DFT results

| compound | space group | system | method | E_sol(Si_N) [eV] | enthalpy of solution of Si substituting for N at the solubility limit [eV] | misfit volume of substitutional silicon on the nitrogen sublattice [Å^3] |
|---|---|---|---|---|---|---|
| Ga2Hf5N3 | R-3m | dilute Si solute | DFT (r2SCAN) | 1.67 | 2.86 | 15.3 |
| monoclinic ScHf5N6 | C2/m | Si at infinite dilution | DFT (r2SCAN) | 2.57 | 3.91 | 13.9 |